DFT results

Fr₂LuAgI₂Br₄ (space group I4/mmm, tetragonal) / GGA-PBEsol / volume: 36 Å³ per atom
BaCaB₂O₅ (space group C2, monoclinic) / r²SCAN (remark: without LO-TO splitting) / highest zone-center phonon frequency: 1344 cm⁻¹
Ru₂NiAl₃ (space group Cmmm, orthorhombic) / HSE / lowest optical phonon at the zone centre (negative if imaginary): 165.3 cm⁻¹
Sr3CaO8 (space group P2) / r²SCAN / volume: 14 Å³ per atom
Ca₂Sc₆O (space group Fm3̄m, cubic) / r²SCAN / density of states within about 0.2 eV of the Fermi level: 1.635 states/eV per atom
Sr2MnTeO6 (space group I4/m) / GGA-PBEsol (remark: not the ground state) / net magnetic moment: 0.5 μB per atom
Cd₂HgSSe₂ (space group P3m1, trigonal) / LDA / formation energy: -0.5 eV per atom
Mg₃SSe₂ (space group Immm, orthorhombic) / PET-OMAD-S (machine-learned potential) / volume: 19 Å³ per atom